{"compound": "orthorhombic RaSiN2", "space_group": "Cmce, no. 64", "method": "HSE06", "calculated E_g^dir [eV]": 3.91}